Within DFT-r2SCAN, Ba2V3O9 (#4) (remark: without LO-TO splitting) is found to have a top optical phonon of 948 cm⁻¹.

TaV2 Laves phase (#227) (-3% [110] uniaxial strain, lateral dimensions fixed) was studied in DFT-r2SCAN (remark: without LO-TO splitting), where its top optical phonon equals 380 cm⁻¹.

Al5As4Sb (#119) (+1% [001] uniaxial strain) was studied in DFT-r2SCAN (remark: without LO-TO splitting), where its top optical phonon equals 384 cm⁻¹.

Mg2ZnAs2 (#156) was studied in DFT-PBEsol (remark: without LO-TO splitting), where its top optical phonon equals 302 cm⁻¹.